| compound | symmetry | case | functional | remark | result |
|---|---|---|---|---|---|
| L21 Ru2NbAl (100) surface | - | half a layer of Ru termination above NbAl | DFT-r2SCAN | - | outer atoms move out from slab middle (Ru) -0.27 Å |
| LiAsF6 | R-3 | Li vacancy, in the growth that favours it most | r²SCAN with HSE06 band edges | further charges may be stable | formation energy with Fermi level in mid gap -0.33 eV |
| SrCaSn | Pnma | Li on Sr's site | DD-RSH-CAM | - | transition level above valence band (0/-1) 0.01 eV; transition level below conduction band (0/-1) 0.60 eV |
| Eu2AuGe3 (010) surface | Fmmm | half a layer of Eu termination above AuGe3 | DFT-r2SCAN | - | tensile surface stress averaged over directions -0.4 N/m |
| Ba2PtO3 (110) surface | Immm | half a layer of O termination above Ba2PtO2, from the bulk band edges | DFT-r2SCAN | - | electron affinity 3.25 eV |
| Nd(SO4)(OH) | P21/c | Sm dopant on a Nd site (Sm(Nd)), in the growth that favours it most | r²SCAN with HSE06 band edges | further charges may be stable | formation energy with Fermi level at valence band top (charge 0) 0.06 eV |
| ε-Cu3Sn | Pmmn | Mn at infinite dilution | DFT-r2SCAN | it replaces Sn; with a chemical potential of 0.0 eV for the replaced atom | heat of solution from its element 0.00 eV |
| La3YO6 | Ia-3 | (110) surface, ending in LaO2 over Y2O2, from the bulk band edges | DFT-HSE06 | - | electron affinity 0.90 eV |
| KNa2P3O9 | P-1 | O vacancy, site 2i at 0.26 0.58 0.87 | r²SCAN with HSE06 band edges | further charges may be stable; From another starting structure this defect rearranged the whole cell, so a lower form exists, its energies are upper limits, and its levels may be wrong | transition level above valence band (+2/+1) 1.63 eV; transition level below conduction band (+2/+1) 5.52 eV; transition level above valence band (+1/0) 1.98 eV; transition level below conduction band (+1/0) 5.18 eV |
| α-GaN | - | As-Sc pair (As(N)–Sc(Ga)) | DFT-HSE06 | - | binding energy (positive if they attract) (Fermi level at the valence band's top) -0.01 eV; binding energy (positive if they attract) (Fermi level at mid-gap) -0.15 eV; binding energy (positive if they attract) (Fermi level at the conduction band's bottom) -0.15 eV; binding energy (positive if they attract) (between neutral defects) -0.15 eV |
| BiCuW2O8 (101) surface | P-1 | O termination above O and O, from the bulk band edges | DFT-r2SCAN | - | ionization potential 5.54 eV |
| EuCuAs (0001) surface | P63/mmc | half a layer of Eu termination above CuAs | DFT-r2SCAN | - | outer atoms move out from slab middle (Eu) -0.28 Å |
| ThRhGa | P-62m | As at infinite dilution | DFT-r2SCAN | it replaces Ga | heat of solution at saturation 0.69 eV; change of volume -0.2 Å³ per solute atom |
| Ge0.738Si0.262O2 | P42/mnm | random alloy | DFT-r2SCAN | - | mean nearest neighbour distances (Ge–O) 1.88 Å; mean nearest neighbour distances (Si–O) 1.80 Å |
| bixbyite In2O3 | - | Zn-F pair (Zn(In)–F(i)) | DFT-HSE06 | Zn_In–F_i(0) can rearrange into a lower defect; the host may rearrange around Zn_In–F_i(0); Zn_In–F_i can rearrange into a lower defect | transition level above valence band (0/-1) 0.91 eV; transition level below conduction band (0/-1) 1.69 eV |
| HfNb3O6 | R-3 | Nb vacancy defect (Vac(Nb)) | r²SCAN with HSE06 band edges | further charges may be stable | transition level above valence band (+1/0) 0.52 eV; transition level below conduction band (+1/0) 1.49 eV; transition level above valence band (0/-1) 0.91 eV; transition level below conduction band (0/-1) 1.09 eV; transition level above valence band (-1/-2) 1.40 eV; transition level below conduction band (-1/-2) 0.60 eV |